Formula  System  Functional  Remark  O 1s core-level binding energy (CLBE, from the surface's pre-adsorption vacuum level, aligned to one measured peak) [eV]  XPS chemical shift of O 1s from the substrate component [eV]  Initial-state component of the O 1s binding energy shift with respect to the substrate line [eV]  O 1s XPS shift due to final-state effects, measured from the substrate's own peak [eV]
amorphous HfO2 with 6.7 OH groups/nm²  O atom (in C5HF6O2; bonded to C; accepting an H bond from O) of reacted hexafluoroacetylacetone (enol) (split into C5HF6O2 (on Hf) and H (on O)), coverage = 0.84/nm2  r2SCAN ΔSCF on r2SCAN+rVV10 geometries  its lab check passed, but had no case like this; one small patch, and a learned potential made the glass; other products may be lower  536.40  2.05  1.38  0.67